Calculated properties

At the SevenNet-l3i5 (machine-learned potential) level, CuPt3Y2 (P63/mmc, hexagonal) (remark: without LO-TO splitting) shows a highest phonon wavenumber at q = 0 (without LO–TO splitting) of 224 cm^-1. At the GGA-PBEsol level, Hf5NbFe4 (P4/mmm) (remark: without LO-TO splitting) shows a highest phonon wavenumber at q = 0 (without LO–TO splitting) of 243 cm^-1. According to MACE-MPA-0 (machine-learned potential), Ga3Ni2RhZr3 (P-62m, hexagonal) (remark: without LO-TO splitting) has a highest phonon wavenumber at q = 0 (without LO–TO splitting) of 219 cm^-1. At the GGA-PBEsol level, PbGaIO6 (P312, trigonal) (remark: without LO-TO splitting) shows a highest phonon wavenumber at q = 0 (without LO–TO splitting) of 665 cm^-1. At the GGA-PBEsol level, PdNbHf (P4/nmm, tetragonal) (remark: without LO-TO splitting) shows a highest phonon wavenumber at q = 0 (without LO–TO splitting) of 225 cm^-1. At the SevenNet-0 (machine-learned potential) level, Ba2Cu6P3 (P-62m) (remark: without LO-TO splitting) shows a highest phonon wavenumber at q = 0 (without LO–TO splitting) of 344 cm^-1. At the Stillinger-Weber (force field) level, ZnCd4SeTe4 (Cm, monoclinic) (remark: without LO-TO splitting) shows a highest phonon wavenumber at q = 0 (without LO–TO splitting) of 284 cm^-1. According to PET-OMat-S (machine-learned potential), Au8Ge (I4/mmm, tetragonal) (remark: without LO-TO splitting) has a highest phonon wavenumber at q = 0 (without LO–TO splitting) of 116 cm^-1.